Simulation summary

* β-ZrF<sub>4</sub>(100) with one extra ZrF<sub>4</sub> unit, reaction Zr(acnac)* + F* + Hacnac(g) → Zr(acnac)2* + HF(g) (acnac = 4-iminopent-2-en-2-olate) at the added Zr atom (originally bonded to 6 F), surface area of 1.54 nm² per cell: ωB97M-V//r²SCAN+rVV10 (remark: not checked against measurements) ΔE<sub>uptake</sub> of the ligand -0.65 eV
* GaN(0001), with three F for every four top Ga atoms, reaction Ga(hfac)* + F* + Hhfac(g) → Ga(hfac)2* + HF(g) at a top Ga atom (originally bonded to 3 N and 3 F), 1.40 nm² cell: RPBE//r²SCAN+rVV10 (remark: not checked against measurements; a state may be metastable; crowded by its periodic images; the polar slab has an unscreened field) ΔE<sub>uptake</sub> of the ligand 2.58 eV
* uncovered (110) surface of SnO<sub>2</sub> in the rutile structure, reaction Sn* + Hdmae(g) → Sn(dmae)* + H* (on O) (dmae = 2-dimethylaminoethoxide) at a top Sn atom (originally bonded to 5 O), surface area of 1.29 nm² per cell: RPBE//r²SCAN+rVV10 (remark: not checked against measurements; a state may be metastable; sensitive to the slab's thickness) ΔE<sub>uptake</sub> of the ligand -1.05 eV
* CoF2(110), reaction Co* + F* + Al(CH3)3(g) → Co(CH3)* + AlF(CH3)2(g) at a top Co atom (originally bonded to 5 F), 1.25 nm² cell: RPBE//r²SCAN+rVV10 (remark: not checked against measurements; its electronic state is in doubt) ΔE<sub>uptake</sub> of the ligand 0.03 eV
* NiCl<sub>2</sub>(10-14) with a single NiCl<sub>2</sub> unit added, reaction Ni* + NMe3(g) → Ni(NMe3)* at the added Ni atom (originally bonded to 4 Cl), surface area of 1.44 nm² per cell: r²SCAN+rVV10 (remark: not checked against measurements) ΔE<sub>uptake</sub> of the ligand -2.09 eV
* fluorinated monoclinic HfO2(-111), with 18.3 F per nm², reaction Hf* + F* + CH3OH(g) → Hf(OCH3)* + HF(g) at a top Hf atom (originally bonded to 6 F; already out on the surface, 6.3 Å from its lattice site), in a rebuilt form of the surface, 1.31 nm² cell: ωB97M-V//r²SCAN+rVV10 (remark: not checked against measurements; includes a rearrangement of the surface; the surface has many rebuilt forms, and lower ones may exist; the surface is metastable, as it has a lower form) ΔE<sub>uptake</sub> of the ligand 0.05 eV
* CoCl<sub>2</sub>(10-14) with a single CoCl<sub>2</sub> unit added, reaction Co(HCOO)* + Cl* + HCOOH(g) → Co(HCOO)2* + HCl(g) at the added Co atom (originally bonded to 4 Cl), surface area of 1.49 nm² per cell: HSE06-D3(BJ)//r²SCAN+rVV10 (remark: not checked against measurements) ΔE<sub>uptake</sub> of the ligand -0.04 eV
* LaCl<sub>3</sub>(10-10), reaction La* + NMe3(g) → La(NMe3)* at a top La atom (originally bonded to 8 Cl), surface area of 1.96 nm² per cell: HSE06-D3(BJ)//r²SCAN+rVV10 (remark: not checked against measurements) ΔE<sub>uptake</sub> of the ligand -1.02 eV